First-principles data

DFT (PBEsol) run on SrAl₂H₂ (strontium aluminum hydride), (112̄0) slab, about 14 Å thick finished: E_vac − EF = 3.79 eV